Calculated properties

HSE06 on r²SCAN+rVV10 geometries gives Be-doped rock-salt CaO (8 Be replacing Ca in 16 formula units) (one quasi-random cell, stress-free) (remark: not checked against measurements; the rock-salt cell is probably only metastable; the rock-salt cell is partly reconstructed) an energy relative to 0.5 rock-salt CaO + 0.5 wurtzite BeO of 347.0 meV per formula unit.

r²SCAN+rVV10 gives (In, Sb) co-doped rutile TiO<sub>2</sub> with 1 In and 1 Sb on Ti sites in 16 formula units (lowest arrangement found, stress-free, space group P1) (remark: not checked against measurements; the rutile cell can't hold a distortion that may lower it) a mean bond length of Ti of 1.955 Å, a shortest bond of Ti of 1.872 Å, an effective coordination number of Ti of 5.9, a largest displacement of Ti from its ideal site of 0.11 Å, a mean bond length of Sb of 1.971 Å and a shortest bond of Sb of 1.961 Å.

HSE06 ΔSCF on r²SCAN+rVV10 geometries gives an N atom (in C8H24N4Ta; bonded to 2 C and Ta; N-C 1.44 to 1.46 Å, N-Ta 2.10 Å; one of 2 alike) of the adsorbed product of the step O-H* + Ta(NMe2)5 → O-Ta(NMe2)4* + HNMe2 on hydroxylated wurtzite ZnO(0001) (5.6 bridging OH/nm²) (coverage 0.92 per nm²) (remark: its lab check passed, but had no case like this; the slab has an unscreened polarization field; the slab's own field lowers the top's lines by roughly 0.2 eV against the substrate's; the product may have lower forms) a core-level N 1s binding energy (from the vacuum level of the adsorbate-free surface, calibrated to one measured line) of 400.25 eV.

harmonic transition-state theory on r²SCAN+rVV10//rev-vdW-DF2 gives the reaction H2* + I* → HI* + H* on Al-terminated Al3Ta(110) precovered with 6.5 I per nm² (1.4 nm² cell) (remark: the same calculation in rev-vdW-DF2 missed its lab check on clean surfaces' barriers; the surface itself rearranges; the layer rearranges into a lower form than its reference; the layer has a lower arrangement that the search missed; the layer rearranges into a higher form than its reference, and a lower one may exist; only an estimate, as no saddle converged) a log10 of the backward rate constant in s⁻¹ (300 °C, per site at unit coverages) of 1.5.

TASK gives an O vacancy near the interface of SiO2 on Si3N4 (model 2) (5.4 Å into the amorphous SiO2 from interface 1, at a site bonded to 2 Si) (remark: one site in one model; a metastable level in HSE06; the carrier is trapped on other atoms nearby; its rebonding leaves an atom further out short of a bond; the same calculation in HSE06 missed its lab check) a transition level above valence band of amorphous Si3N4 (+2/+1) of 0.17 eV.

rev-vdW-DF2 gives the band of the O-H stretch of weakly hydrogen-bonded OH bonded to Si (2 modes per cell) at the reacting site after the step In-O-H* + HfCl4 → In-O-HfCl3* + HCl (earlier: InMe3 binds at O-H and loses Me as CH4, then H2O replaces the grafted group's Me with OH, releasing CH4 (twice)) on α-cristobalite SiO2(101) with 4.9 single silanols per nm² (1.6 nm² cell) (remark: such values missed their lab check in r2SCAN+rVV10; the product may have lower forms) a harmonic wavenumber (intensity-weighted mean) of 3582 cm-1.

ωB97M-V//ωB97X-D3(BJ) gives the gas-phase dissociation Te(OiPr)2 → Te(OiPr) + OiPr (remark: not checked against measurements) a bond dissociation energy at 0 K of 2.41 eV.

r²SCAN ΔSCF predicts that an O atom (neighbours Zn at 2.09 Å (which has 4 O), In at 2.19 Å (5 O), In at 2.25 Å (5 O), In at 2.31 Å (4 O); 2.42 Å from the defect) at an O vacancy holding one H (charge -1; as H on metal; the missing O was bonded to 2 In and 2 Zn; nearest metals Zn at 1.8 Å, Zn at 1.9 Å, In at 2.1 Å, In at 2.6 Å and Zn at 3.7 Å) in amorphous In-Ga-Zn oxide (In:Ga:Zn = 3:1:1) (remark: not checked against measurements; a learned potential made the glass; it may ionize in a larger cell; metals trap two of the electrons, and in HSE06 such forms are almost never as stable as charge +1; without the cell's charged background, about 0.2 eV higher per unit of positive charge) has a core-level O 1s binding-energy shift (relative to its element's mean in the defect-free film) of -0.38 eV.

r2SCAN predicts that Ga_W substitutional defect in amorphous W<sub>39</sub>Si<sub>23</sub>N<sub>38</sub> (mean over sites) (remark: not checked against measurements; a learned potential made the glass; some hops don't start from their lowest state; some hops end in hardly any well; sites were chosen for an easy hop of the host's atom) has a barrier to hop into a neighbouring W vacancy of 0.40 eV and an activation energy of the vacancy hop relative to W's own (barrier difference less binding) of -1.49 eV.

LAK on r²SCAN geometries predicts that an O atom (bonded to 4 Zn; 3.64 Å from the defect) at interstitial H (charge +1; as a hydroxyl; nearest metals Zn at 2.4 Å, Zn at 2.4 Å, Zn at 2.5 Å, Zn at 2.6 Å and Zn at 2.8 Å) in amorphous ternary oxide containing gallium and zinc in a mole ratio of 1 to 5 (remark: such values missed their lab check; a learned potential made the glass; includes a lasting rearrangement of the glass) has a quadrupole coupling C_Q of ¹⁷O of 1.44 MHz.

ωB97X-D3(BJ) gives the reactant complex of the gas-phase abstraction Pt(MeCp)(CH3)3 + CF3 → Pt(cyclo[C(CH2)CHCHCHCH])(CH3)3 + CHF3 (doublet) a C-H distance (bond that the reaction breaks) of 1.10 Å, a C-H Mayer bond order (bond that the reaction breaks) of 0.96, a C-H distance (bond that the reaction forms) of 3.98 Å and a C-H Mayer bond order (bond that the reaction forms) of 0.00.

HISS gives Si on C's site next to interstitial O in 4H-SiC (P63mc) (on the hexagonal site of C, net spin 1 μB at charge -1 and 0 μB at charge -2) (remark: one charge is never the lowest (negative U); this method missed its lab check) a transition level above valence band (-1/-2) of 2.62 eV and a transition level below conduction band (-1/-2) of 1.06 eV.

HSE06 on r²SCAN geometries gives the metal atom (of those within 4 Å) whose 1s level changes most at interstitial H (charge +1) in amorphous ternary oxide containing indium and gallium in a mole ratio of 1 to 1 (remark: such values missed their lab check, which had only other elements; a learned potential made the glass; some sites include a lasting rearrangement of the glass) a size of the quadrupole coupling C_Q of ¹¹⁵In (mean over 19 sites where that is In) of 229 MHz, a size of the quadrupole coupling C_Q of ¹¹⁵In (lowest of 19 sites where that is In) of 72 MHz, a size of the quadrupole coupling C_Q of ¹¹⁵In (highest of 19 sites where that is In) of 362 MHz, a scatter (1σ) of the size of the quadrupole coupling C_Q of ¹¹⁵In (over 19 sites where that is In) of 80 MHz, a size of the quadrupole coupling C_Q of ¹¹⁵In (mean over the 13 sites where it's bonded to 5 O) of 242 MHz and a size of the quadrupole coupling C_Q of ¹¹⁵In (mean over the 5 sites where it's bonded to 6 O) of 177 MHz.

r2SCAN gives an O vacancy near the interface of amorphous La2O3 on amorphous SiO2 (6.1 Å into the amorphous La2O3 from interface 1, at a site bonded to 4 La) (remark: one site in one model; the glass itself may hold the carrier; a lower electronic state wasn't relaxed; includes a wider rearrangement of the stack; the same calculation in HSE06 missed its lab check) a transition level above valence band of amorphous La2O3 (0/-1) of 3.20 eV.

r²SCAN on r²SCAN+rVV10 geometries gives a free-standing rutile (P42/mnm) GeO<sub>2</sub>(100) slab with 6 cation layers (2×2 cell, with 3 H2O taken up on each face per 51 Å² cell) (remark: not checked against measurements; sensitive to the arrangement of H) a magnitude of the difference between its faces' vacuum levels of 0.00 eV.

r2SCAN predicts that Ga diffusion along the (10-12)[1-210] symmetric tilt grain boundary in hcp Ru (remark: this method missed its lab check) has a segregation energy from its most stable site in bulk Ru (negative if bound) of -0.64 eV.